First-principles data

Calculations on the ligand transfer O* + BBr3 → O-BBr2* + Br*, which hands Br to a top In atom (originally bonded to 5 O) on pristine bixbyite In₂O₃(111) surface (1.78 nm² surface cell) with HSE06-D3(BJ)//r²SCAN+rVV10 (remark: not checked against measurements; a higher saddle may lie on the way; the barrier may be largely the molecule's release from another site; the ligand ends on another atom; the saddle covers only a later part of the step; the saddle covers only part of the step) yield a reverse activation energy of 0.03 eV.
With r²SCAN+rVV10, we obtain for a dangling bond on an N atom bonded to two Ga and one Al, near Si₃N₄/polar-Al₀.₂₅Ga₀.₇₅N interfaces (1.0 Å into the Al0.25Ga0.75N from interface 2, the N face, (000-1), of Al0.25Ga0.75N against Si3N4, total charge 0, reaction: N• + H2 → N-H + H) (remark: one path at one site in one model; the bonds that change differ from those named; the released atom ends up bonded, not free; an end point may not be fully relaxed; more than one step, with one saddle converged; the path dips below its end; not checked against measurements) a reverse activation energy of 0.59 eV.